First-principles data

Q: What does r2SCAN give for ScZr$_5$In$_2$ (Pbam, #55)?
A: The unscreened Drude plasma energy is 2.72 eV, the minimum unscreened plasma energy over polarizations is 2.48 eV, the energy of the lowest plasmon mode is 15.68 eV, the LSPR quality factor −ε′/ε″ (λ = 633 nm) is 0.30, the solar absorptance of an opaque sample is 38 % and the visible transmittance T$_{vis}$ at a film thickness of 10 nm is 25 %.

Q: What does r2SCAN give for Ba$_5$Sc$_6$O$_{14}$ (Cmc2$_1$, #36)?
A: The cell volume per atom is 18.4 Å³/atom.

Task: estimate the r2SCAN result for Zr$_3$NiPt$_2$Zn$_2$Al (Amm2, #38).
Answer: real part of the relative permittivity at 633 nm -1.3 and absorptive part ε$_2$ of the complex permittivity for 633 nm light 29

Task: estimate the r2SCAN result for Fe$_2$As (diiron arsenide) (P4/nmm, #129).
Answer: optical absorption per unit volume of a small spherical particle in water between 400 and 700 nm 18 μm²/μm³ and optical absorption per unit volume of a small spherical particle in water between 700 and 1350 nm 5.6 μm²/μm³

Task: estimate the r2SCAN result for YOF (yttrium oxide fluoride) (Pbca, #61).
Answer: G-modulus 70.7 GPa, E-modulus 182 GPa, Poisson's ratio 0.29, density ρ 5.22 g/cm3, hydrostatic bulk modulus 144 GPa and universal anisotropy index A^U 0.66
Experiment gives YOF (phase not stated) a density of 5.18 g/cm³.

Task: estimate the r2SCAN result for Ti2Ni2Ag (P4/mbm).
Answer: formation energy per atom -0.28 eV per atom

Task: estimate the r²SCAN+U result for Ni$_3$Fe(PO$_4$)$_4$ (Pm, #6).
Answer: bulk modulus B 64 GPa

Q: What does HSE06 give for C$_{34}$H$_{28}$O$_2$ (P-1, #2)?
A: The computed band-gap energy is 3.97 eV.

Task: estimate the r²SCAN+rVV10 shifted to the HSE06 gap result for C12H14N2O6S (C2/c).
Answer: n$_∞$ 1.69, electronic dielectric constant 2.86, refractive index at 589 nm 1.72, birefringence Δn at long wavelengths 0.262, birefringence (λ = 589 nm) 0.292 and Abbe's number 30

Task: estimate the r2SCAN result for Ti$_5$ZnIn$_2$ (I4/mmm, #139).
Answer: plasma frequency ω$_p$ 2.66 eV, root-mean-square Fermi velocity 2.25 ×10⁵ m/s, resistivity–mean free path product (ρλ) 19.2 ×10⁻¹⁶ Ω m², smallest principal plasma frequency 1.57 eV, maximum Drude plasma frequency 3.07 eV and ρλ along the most favorable axis 15.2 ×10⁻¹⁶ Ω m²

Q: What does r2SCAN give for CoCu3Ga6 (P3m1)?
A: The unscreened Drude plasma energy is 5.17 eV, the minimum unscreened plasma energy over polarizations is 2.99 eV, the energy of the lowest plasmon mode is 14.80 eV, the LSPR quality factor −ε′/ε″ (λ = 633 nm) is 0.11, the solar absorptance of an opaque sample is 38 % and the visible transmittance T$_{vis}$ at a film thickness of 10 nm is 19 %.

Task: estimate the r²SCAN+rVV10 result for C$_{18}$H$_{16}$CuNa$_2$O$_{16}$ (P-1, #2).
Answer: opposite-spin valence band edge below the VBM 0.43 eV and spin splitting between the conduction band edges 1.35 eV

Q: What does r2SCAN give for BaGeTeO6 (P-31c)?
A: The DOS effective mass m$_d$* of the conduction band is 0.51 m_e, the N$_c$ at room temperature is 9.1e+18 per cm³, the E$_{CB2}$ − E$_{CB1}$ is 0.45 eV, the effective mass (holes) is 4.7 m_e, the valence-band density-of-states effective mass is 14 m_e and the effective density of states in the valence band at room temperature is 1.2e+21 per cm³.

Q: What does HSE06 give for RbHg$_2$MnCl$_8$ (P-1, #2)?
A: The highest Mn on-site moment magnitude within atom-centered spheres is 3.71 μ_B.

Q: What does r2SCAN give for Hf4NiGe (I422)?
A: The number of electrons in occupied 5d states per Hf atom is 3.1, the occupied Hf 5d band centre relative to E$_F$ is -1.73 eV, the number of electrons in occupied 3d states per Ni atom is 8.8, the occupied Ni 3d band centre relative to E$_F$ is -2.28 eV, the number of electrons in occupied 4s states per Ge atom is 1.3 and the occupied Ge 4s band centre relative to E$_F$ is -9.36 eV.

Task: estimate the r2SCAN result for PO$_2$F (phosphorus dioxide fluoride) (P2$_1$2$_1$2$_1$, #19).
Answer: r²SCAN energy gap without spin-orbit interaction 6.48 eV